Calculations on a Si substitutional on P (next to 1 Al and 3 In) in AlIn$_3$P$_3$As (space group P3m1) (16.7% Si substitution) with WC yield a calculated E$_{LUMO}$ − E$_{HOMO}$ of 0.000 eV.

Calculations on In substituting for Sn in SrSnS3 (space group Pnma) (25% In) with PBE yield a calculated E$_{LUMO}$ − E$_{HOMO}$ of 0.000 eV.

With PBEsol+D3, we obtain for a neutral Cu-on-Ag antisite defect in CuAgO (space group Cmme) (cell size N$_{atoms}$ = 24) a calculated E$_{LUMO}$ − E$_{HOMO}$ of 0.190 eV.

With PBE+D3(BJ), we obtain for a N substitutional on Se in SnZrS$_3$Se (space group P3m1) (sublattice concentration 1/4) a calculated E$_{LUMO}$ − E$_{HOMO}$ of 0.019 eV.

Calculations on a neutral Sn vacancy (6-fold site) in spinel Sn$_3$N$_4$ (space group Fd$\bar{3}$m) (cell size N$_{atoms}$ = 28) with PBEsol yield a calculated E$_{LUMO}$ − E$_{HOMO}$ of 0.000 eV.

With PBE, we obtain for As substituting for Sb in InSb (space group P3m1) (1 in 18) a calculated E$_{LUMO}$ − E$_{HOMO}$ of 0.000 eV.

Calculations on a Sn substitutional on Cr in a sheet of CrOCl (sublattice concentration 1/8) with PBE+U yield a calculated E$_{LUMO}$ − E$_{HOMO}$ of 0.494 eV.

With LAK, we obtain for Ge substituting for Ga (site 1 of 4) in Ga4Al3PAs6 (space group R3m) (25% Ge) a calculated E$_{LUMO}$ − E$_{HOMO}$ of 0.000 eV.

With PBE, we obtain for a neutral Si vacancy (site 8 of 8) in GeSi$_2$ (space group Cm) (cell size N$_{atoms}$ = 36) a calculated E$_{LUMO}$ − E$_{HOMO}$ of 0.000 eV.

With PBEsol, we obtain for a Cu substitutional on Sn in NaCl-type SnS (sublattice concentration 1/16) a calculated E$_{LUMO}$ − E$_{HOMO}$ of 0.000 eV.

Calculations on a neutral N vacancy (next to 6 Sc) in ordered Sc$_{0.75}$Al$_{0.25}$N (space group P4/mmm) (cell size N$_{atoms}$ = 32) with PBEsol yield a calculated E$_{LUMO}$ − E$_{HOMO}$ of 0.000 eV.

Calculations on a neutral Si vacancy (next to 4 Ge) in ordered Ge$_{0.75}$Si$_{0.25}$ (space group P$\bar{1}$) (cell size N$_{atoms}$ = 32) with GFN1-xTB (tight binding) yield a calculated E$_{LUMO}$ − E$_{HOMO}$ of 0.000 eV.

With HSE06, we obtain for a Bi substitutional on Se (site 3 of 3) in WSeS (space group P3m1) (16.7% Bi substitution) a calculated E$_{LUMO}$ − E$_{HOMO}$ of 0.000 eV.

Calculations on a Cd substitutional on Cu in CuAgS (space group Cmcm) (sublattice concentration 1/8) with PBE yield a calculated E$_{LUMO}$ − E$_{HOMO}$ of 0.000 eV.

With PBE+D3(BJ), we obtain for a neutral Se-on-Mo antisite defect in ordered W$_{0.5}$Mo$_{0.5}$Se$_2$ (space group P$\bar{6}$m2) (24-atom supercell at -1.2% (0001) epitaxial strain) a calculated E$_{LUMO}$ − E$_{HOMO}$ of 0.000 eV.

With RPBE+D3, we obtain for a neutral S vacancy (next to 3 Sb) in BiSb$_3$S$_2$Te$_4$ (space group Cm) (cell size N$_{atoms}$ = 30) a calculated E$_{LUMO}$ − E$_{HOMO}$ of 0.044 eV.